Simulation summary

With rev-vdW-DF2//r2SCAN+rVV10, we obtain for the etch step (*Si)2(*SiH)SiF + H2O(g) → (*Si)2SiF(OH) + *SiH2 (H2O breaking the Si-Si dimer bond) on Si(100)-(2×1):H with one H on each dimer atom (periodic surface cell, 1.18 nm² in area) (remark: r2SCAN+rVV10 missed its lab check on barriers) an intrinsic activation energy (relative to the adsorbed reactant) of 1.05 eV, a saddle-point energy relative to the separated reactants of 0.81 eV, an activation barrier in the reverse direction of 1.82 eV and an overall barrier (largest rise from any state to a later one) of 1.05 eV. With RPBE//r2SCAN+rVV10, we obtain for the etch step (*O)2Si(OH)2 + HF(g) → (*O)SiF(OH)2 + *OH (HF breaking the Si-O back bond, with a neighbouring group of the surface as the proton's relay) on amorphous SiO2 (4.1 OH/nm²) (initial first coordination shell of one Si: four O neighbors at 1.60, 1.63, 1.64, 1.64 Å, in-plane cell area 1.45 nm²) (remark: r2SCAN+rVV10 missed its lab check on barriers; one patch of a glass that a learned potential made; one site of one small amorphous model; the surface is metastable, as it has a lower form) an intrinsic activation energy (relative to the adsorbed reactant) of 2.00 eV, a saddle-point energy relative to the separated reactants of 1.82 eV and an activation barrier in the reverse direction of 2.01 eV.